Calculated properties

G0W0@ωB97X-D3(BJ)//ωB97X-D3(BJ) gives gaseous Sn(iPr)(NMe2)3 (name: tris(dimethylamido)(isopropyl)tin) (remark: not checked against measurements) a binding energy of occupied level 14, counted from the highest, with levels of like energy grouped of 15.0 eV, a binding energy of occupied level 15, counted from the highest, with levels of like energy grouped of 15.5 eV, a binding energy of occupied level 16, counted from the highest, with levels of like energy grouped of 15.8 eV, a binding energy of occupied level 17, counted from the highest, with levels of like energy grouped of 16.8 eV, a binding energy of occupied level 18, counted from the highest, with levels of like energy grouped of 19.2 eV and a binding energy of occupied level 19, counted from the highest, with levels of like energy grouped of 19.6 eV. G0W0@ωB97X-D3(BJ)//ωB97X-D3(BJ) gives gaseous Sn(CH2Ph)Cl3 (name: (benzyl)trichlorotin) (remark: not checked against measurements) a binding energy of occupied level 14, counted from the highest, with levels of like energy grouped of 17.4 eV, a binding energy of occupied level 15, counted from the highest, with levels of like energy grouped of 19.5 eV, a binding energy of occupied level 16, counted from the highest, with levels of like energy grouped of 20.1 eV, a binding energy of occupied level 17, counted from the highest, with levels of like energy grouped of 22.3 eV, a binding energy of occupied level 18, counted from the highest, with levels of like energy grouped of 23.8 eV and a binding energy of occupied level 19, counted from the highest, with levels of like energy grouped of 24.7 eV. G0W0@ωB97X-D3(BJ)//ωB97X-D3(BJ) gives gaseous Sb(iPr)Cl2 (name: dichloro(isopropyl)antimony) (remark: not checked against measurements) a binding energy of occupied level 14, counted from the highest, with levels of like energy grouped of 22.7 eV, a binding energy of occupied level 15, counted from the highest, with levels of like energy grouped of 24.6 eV, a binding energy of occupied level 16, counted from the highest, with levels of like energy grouped of 24.9 eV and a binding energy of occupied level 17, counted from the highest, with levels of like energy grouped of 25.4 eV. G0W0@ωB97X-D3(BJ)//ωB97X-D3(BJ) gives gaseous ZnCl(StBu) (name: (tert-butanethiolato)chlorozinc) (remark: not checked against measurements) a binding energy of occupied level 14, counted from the highest, with levels of like energy grouped of 18.4 eV, a binding energy of occupied level 15, counted from the highest, with levels of like energy grouped of 21.7 eV, a binding energy of occupied level 16, counted from the highest, with levels of like energy grouped of 22.8 eV, a binding energy of occupied level 17, counted from the highest, with levels of like energy grouped of 24.4 eV and a binding energy of occupied level 18, counted from the highest, with levels of like energy grouped of 26.2 eV. G0W0@ωB97X-D3(BJ)//ωB97X-D3(BJ) predicts that gaseous GaMe2(OtBu) (name: (tert-butoxo)dimethylgallium) (remark: not checked against measurements) has a binding energy of occupied level 14, counted from the highest, with levels of like energy grouped of 22.2 eV, a binding energy of occupied level 15, counted from the highest, with levels of like energy grouped of 22.3 eV, a binding energy of occupied level 16, counted from the highest, with levels of like energy grouped of 24.4 eV, a binding energy of occupied level 17, counted from the highest, with levels of like energy grouped of 25.7 eV, a binding energy of occupied level 18, counted from the highest, with levels of like energy grouped of 25.7 eV and a binding energy of occupied level 19, counted from the highest, with levels of like energy grouped of 29.8 eV. G0W0@ωB97X-D3(BJ)//ωB97X-D3(BJ) predicts that gaseous Zn(dmp)2 (name: bis(3-dimethylaminopropyl)zinc) (remark: not checked against measurements) has a binding energy of occupied level 14, counted from the highest, with levels of like energy grouped of 14.2 eV, a binding energy of occupied level 15, counted from the highest, with levels of like energy grouped of 14.4 eV, a binding energy of occupied level 16, counted from the highest, with levels of like energy grouped of 14.4 eV, a binding energy of occupied level 17, counted from the highest, with levels of like energy grouped of 14.8 eV, a binding energy of occupied level 18, counted from the highest, with levels of like energy grouped of 14.8 eV and a binding energy of occupied level 19, counted from the highest, with levels of like energy grouped of 15.6 eV. G0W0@ωB97X-D3(BJ)//ωB97X-D3(BJ) gives gaseous SbCl2(NMe2) (name: dichloro(dimethylamido)antimony) (remark: not checked against measurements) a binding energy of occupied level 14, counted from the highest, with levels of like energy grouped of 23.4 eV, a binding energy of occupied level 15, counted from the highest, with levels of like energy grouped of 24.4 eV, a binding energy of occupied level 16, counted from the highest, with levels of like energy grouped of 25.1 eV and a binding energy of occupied level 17, counted from the highest, with levels of like energy grouped of 28.1 eV. G0W0@ωB97X-D3(BJ)//ωB97X-D3(BJ) gives gaseous SnMe3(CH2Ph) (name: (benzyl)trimethyltin) (remark: not checked against measurements) a binding energy of occupied level 14, counted from the highest, with levels of like energy grouped of 15.3 eV, a binding energy of occupied level 15, counted from the highest, with levels of like energy grouped of 16.8 eV, a binding energy of occupied level 16, counted from the highest, with levels of like energy grouped of 18.8 eV, a binding energy of occupied level 17, counted from the highest, with levels of like energy grouped of 19.5 eV, a binding energy of occupied level 18, counted from the highest, with levels of like energy grouped of 21.4 eV and a binding energy of occupied level 19, counted from the highest, with levels of like energy grouped of 21.8 eV. G0W0@ωB97X-D3(BJ)//ωB97X-D3(BJ) gives gaseous Ga(allyl)3 (name: tris(allyl)gallium) (remark: not checked against measurements) a binding energy of occupied level 14, counted from the highest, with levels of like energy grouped of 24.7 eV, a binding energy of occupied level 15, counted from the highest, with levels of like energy grouped of 25.1 eV, a binding energy of occupied level 16, counted from the highest, with levels of like energy grouped of 25.2 eV, a binding energy of occupied level 17, counted from the highest, with levels of like energy grouped of 25.2 eV, a binding energy of occupied level 18, counted from the highest, with levels of like energy grouped of 25.3 eV and a binding energy of occupied level 19, counted from the highest, with levels of like energy grouped of 25.3 eV. G0W0@ωB97X-D3(BJ)//ωB97X-D3(BJ) gives gaseous Sb(CF3)Cl2 (name: dichloro(trifluoromethyl)antimony) (remark: not checked against measurements) a binding energy of occupied level 14, counted from the highest, with levels of like energy grouped of 23.5 eV, a binding energy of occupied level 15, counted from the highest, with levels of like energy grouped of 25.2 eV, a binding energy of occupied level 16, counted from the highest, with levels of like energy grouped of 26.0 eV, a binding energy of occupied level 17, counted from the highest, with levels of like energy grouped of 38.3 eV and a binding energy of occupied level 18, counted from the highest, with levels of like energy grouped of 41.0 eV. G0W0@ωB97X-D3(BJ)//ωB97X-D3(BJ) gives gaseous GaEt2Cl (name: chlorodiethylgallium) (remark: not checked against measurements) a binding energy of occupied level 14, counted from the highest, with levels of like energy grouped of 24.2 eV, a binding energy of occupied level 15, counted from the highest, with levels of like energy grouped of 26.2 eV and a binding energy of occupied level 16, counted from the highest, with levels of like energy grouped of 26.2 eV.